DFT results

The 99Ru Mössbauer spectrum of RuSbP [No. 14] was studied in r2SCAN, where its Ru isomer shift relative to Ru metal equals -0.29 mm/s, its eQV_zz(Ru) equals 0.19 mm/s, its electric field gradient (EFG) V$_{zz}$ at ruthenium nuclei equals 2.40 ×10²¹ V/m² and its asymmetry parameter η of the Ru EFG tensor equals 0.85.
AlPtPdMn [No. 216] was studied in r2SCAN, where its rigidity modulus equals 32.1 GPa, its Young modulus equals 90.6 GPa, its Poisson's coefficient ν equals 0.41, its density equals 10.9 g/cm^3, its bulk modulus B equals 173 GPa and its elastic anisotropy (universal index) equals 25.
TlTbTe2 [R-3m] was studied in r2SCAN+rVV10 (remark: 4f levels left out), where its pressure derivative of the band gap equals -153 meV/GPa, its calculated ∂E$_g$/∂(ln V) equals 5.54 eV, its calculated direct band gap deformation potential ∂E$_g$,dir/∂ln V equals 3.79 eV and its bulk modulus B equals 36.2 GPa.
Ag$_2$HfP$_2$O$_8$ [No. 147] was studied in r2SCAN, where its pressure derivative of the band gap equals 23.2 meV/GPa, its calculated ∂E$_g$/∂(ln V) equals -1.62 eV, its calculated direct band gap deformation potential ∂E$_g$,dir/∂ln V equals -1.94 eV and its bulk modulus B equals 69.9 GPa.
SnCdSbAs [No. 9] was studied in r2SCAN+rVV10, where its elastic stiffness constant C$_{46}$ equals -0.3 GPa.
BiCa$_2$Ba$_2$SbN [No. 107] was studied in r2SCAN+rVV10, where its average Bader volume of Ba equals 30.3 Å3, its average Bader volume of Ca equals 14.2 Å3, its average Bader volume of Bi equals 54.6 Å3, its average Bader volume of Sb equals 53.7 Å3 and its average Bader volume of N equals 20.4 Å3.
Within r2SCAN, Pt$_7$Fe$_3$ [No. 12] is found to have a logarithmic volume derivative of the magnetic moment of 0.36 and a bulk modulus B of 233 GPa.
Within r2SCAN, IrNiTi$_4$ [No. 123] (remark: metallic, and in good metals electrons carry most of the heat) is found to have a bulk/shear modulus ratio of 2.10, a longitudinal wave speed c$_L$ of 5.82 km s⁻¹, a transverse speed of sound of 3.14 km s⁻¹, an average sound speed v$_{avg}$ of 3.51 km s⁻¹, a Θ$_D$ of 425 K and a minimum phonon thermal conductivity of 1.1 W/m·K.